First-principles data

| Compound | Symmetry | Method | Average distance from the Ta site to its 14 nearest neighbors [angstrom] |
|---|---|---|---|
| HfTa4 | C2/m, No. 12 | GGA-PBEsol | 3.064 |